Calculated properties

compound  symmetry  case  theory  strain normal to the (0001) plane [%]
Ga2AlPSb2  P3m1  +2.25% biaxial strain in the (0001) plane  r²SCAN  -1.027
ordered Mg0.5Zn0.5O  R-3m  +0.8% biaxial strain in the (0001) plane  GGA-PBEsol  -0.496
Co2BaAsPO8  R3  -1% biaxial strain in the (0001) plane  GGA-PBE  1.264
Na2BiSbO6  R3  +1% biaxial strain in the (0001) plane  GGA-PBE  -0.558